Calculated properties

Task: estimate the AM05 result for a 2D sheet of SnCdSSe (remark: without LO-TO splitting).
Answer: top optical phonon 262 cm⁻¹

Q: What does revPBE give for Sc<sub>6</sub>AlInN<sub>8</sub> (space group P2/m, monoclinic)?
A: The computed band gap is 0.59 eV.

Q: What does DFT-PBEsol give for a sheet of SnS2 (+4% biaxial strain in its plane) (remark: doubtful)?
A: The hole mass (harmonic mean over directions) is 1.828 m_e.

Task: estimate the GFN1-xTB (tight binding) result for HfTi<sub>3</sub>N<sub>4</sub> (space group P4/mmm, tetragonal) (under biaxial strain of +1% in the (001) plane).
Answer: volume 9.6 Å³ per atom

Q: What does DFT-PBEsol give for ZrTiSi<sub>2</sub> (space group Pmn2<sub>1</sub>, orthorhombic) (under uniaxial strain of -1% in the [001] direction)?
A: The lattice constant a is 3.708 Å, the lattice constant b is 6.714 Å, the lattice constant c is 5.089 Å, the density is 5.117 g/cm³, the mean distance to the nearest neighbour is 2.521 Å and the shortest distance from Zr to its first shell of neighbours is 2.664 Å.

Q: What does DFT (r2SCAN) give for Ti2CSn MAX phase (space group P63/mmc)?
A: The density of states within about 0.2 eV of the Fermi level is 0.430 states/eV per atom.

Task: estimate the DFT (r2SCAN) result for Mg<sub>3</sub>SbBi (space group P3m1, trigonal).
Answer: volume 27.0 Å³ per atom

Task: estimate the DFT (LDA) result for Al2AsSb (space group P-4m2) (-1% uniaxial strain along [100]).
Answer: volume 25.1 Å³ per atom